Within HSE06, a regular Si-O bond in the interfacial region of orthorhombic Hf0.5Zr0.5O2(100) on amorphous SiO2 (0.6 Å into the amorphous SiO2 from interface 1, total charge 0, reaction: among the atoms of Si-O + NH3, a step that breaks Hf-O, Hf-O and N-H and forms Hf-O and O-H) (remark: one path at one site in one model; not checked against measurements) is found to have an energy of the reaction-path starting point relative to the neutral site and NH3 at infinite separation of -1.39 eV and a final-state energy on the reaction path, measured from the unreacted neutral site and isolated NH3 of 1.07 eV.